First-principles data

When MnPt3 (Pm-3m) is measured, the ordered moment is 3.64 μB (Cu3Au type, for Mn). When L12 MnPt3 is calculated with DFT-PBE, the DOS within ~0.2 eV of E_F is 0.783 states/eV per atom, the spin polarisation near the Fermi level is 30.52 % and the highest spin magnetic moment among all atomic sites is 3.669 μ_B.

We ran PBE+D3(BJ) on a two-dimensional (2D) nanosheet of Pt2STe (#160) (number of layers: 4) and found that its DOS within ~0.2 eV of E_F is 0.523 states/eV per atom.

We ran DFT-PBEsol on the (001) facet of CoNi2Si6 (cobalt nickel silicide) (#71) (thickness t = 5.7 Å) and found that its DOS within ~0.2 eV of E_F is 0.543 states/eV per atom.

We ran DFT (LDA) on the Ag-Pd-Sn compound Ag2PdSn (#59) and found that its DOS within ~0.2 eV of E_F is 0.333 states/eV per atom.

We ran DFT-PBE on the (11-20) facet of NbVC (niobium vanadium carbide) (#156) (thickness t = 6.1 Å) and found that its DOS within ~0.2 eV of E_F is 0.994 states/eV per atom.

We ran DFT-r2SCAN on the (11-20) surface of GeSi2C2Sn (P3m1) (7.0 Å film) and found that its DOS within ~0.2 eV of E_F is 0.414 states/eV per atom.

When BaZrFe4P4 (barium zirconium iron phosphide) (#12) is calculated with DFT-PBE, the DOS within ~0.2 eV of E_F is 0.624 states/eV per atom.

We ran rev-vdW-DF2 on the (010) facet of Pt2SiGe (#26) (thickness t = 18.3 Å) and found that its DOS within ~0.2 eV of E_F is 0.410 states/eV per atom.

We ran RPBE on the (0001) facet of C40 niobium disilicide (#180) (thickness t = 4.4 Å) and found that its DOS within ~0.2 eV of E_F is 0.612 states/eV per atom.

We ran PW91 on the Au-Cu-Sn compound AuCu2Sn (#40) and found that its DOS within ~0.2 eV of E_F is 0.277 states/eV per atom.

When platinum disulphide (#58) is calculated with DFT-PBEsol, the DOS within ~0.2 eV of E_F is 0.420 states/eV per atom.

When the Ag-Al compound AgAl (#166) is calculated with r2SCAN+SOC, the DOS within ~0.2 eV of E_F is 0.333 states/eV per atom.

When the (110) surface of SrMg (Pm-3m) (14.8 Å film) is calculated with DFT (LDA), the DOS within ~0.2 eV of E_F is 0.986 states/eV per atom.

We ran DFT (LDA) on a (0001) slab of elemental lead (~15 Å thick, outermost Pb replaced by Ge) and found that its DOS within ~0.2 eV of E_F is 0.549 states/eV per atom.

We ran DFT-PBE on the (010) facet of SrLaPd4As4 (strontium lanthanum palladium arsenide) (#12) (thickness t = 8.6 Å) and found that its DOS within ~0.2 eV of E_F is 0.430 states/eV per atom.

We ran DFT-PBE on the (100) facet of Mo-Ir-Cu-Al compound MoIrCuAl6 (#107) (thickness t = 4.0 Å) and found that its DOS within ~0.2 eV of E_F is 0.593 states/eV per atom.

When the (001) facet of ZrVP (zirconium vanadium phosphide) (#62) (thickness t = 7.8 Å) is calculated with DFT (LDA), the DOS within ~0.2 eV of E_F is 0.838 states/eV per atom.

We ran DFT-PBEsol on the (100) facet of güggenite (MgCu2O3) (thickness t = 6.0 Å) and found that its DOS within ~0.2 eV of E_F is 0.763 states/eV per atom.

We ran DFT-PBEsol on the (11-20) facet of MnNiSeTe (#156) (thickness t = 7.8 Å) (remark: doubtful) and found that its DOS within ~0.2 eV of E_F is 0.549 states/eV per atom, its spin polarisation near the Fermi level is 44.42 % and its highest spin magnetic moment among all atomic sites is 4.092 μ_B.

We ran DFT-PBEsol on the (110) facet of LaPtGe (lanthanum platinum germanide) (#109) (thickness t = 7.5 Å) and found that its DOS within ~0.2 eV of E_F is 0.734 states/eV per atom.

When the (010) facet of Nb-W compound NbW (#65) (thickness t = 20.5 Å) is calculated with DFT-PBE, the DOS within ~0.2 eV of E_F is 0.769 states/eV per atom.

When the (111) facet of L12 Fe3Pd (thickness t = 8.6 Å) is calculated with DFT-r2SCAN, the DOS within ~0.2 eV of E_F is 1.122 states/eV per atom, the spin polarisation near the Fermi level is -69.19 % and the highest spin magnetic moment among all atomic sites is 3.152 μ_B.

When the (010) facet of Ga-Sn compound Ga3Sn (#8) (thickness t = 7.8 Å) is calculated with DFT-PBE (remark: doubtful), the DOS within ~0.2 eV of E_F is 0.252 states/eV per atom.

We ran DFT-r2SCAN on a (001) slab of V-Ni compound VNi2 (ca. 8 Å thick) and found that its DOS within ~0.2 eV of E_F is 1.368 states/eV per atom.